Task: estimate the r2SCAN on HSE06 geometries result for a complex of substitutional In on the Hf site and substitutional Ta on the Hf site (In(Hf)–Ta(Hf)) in monoclinic HfO2 (P21/c) (charge -1, spin 1/2, about C1 symmetry, nucleus: Ta with 7 O at 2.01 to 2.23 Å, part of the defect and with the most spin).
Answer: atomic spin population (Voronoi partitioning) 0.645 electrons

Q: What does r2SCAN on HSE06 geometries give for a complex of substitutional F on the O site and the O vacancy (F(O)–V(O)) in hafnon (HfSiO4) (charge -2, spin 1/2, about Cs symmetry, nucleus: Hf with 7 O at 2.20 to 2.72 Å and 1 Si at 2.51 Å, with the most spin)?
A: The atomic spin population (Voronoi partitioning) is 0.423 electrons.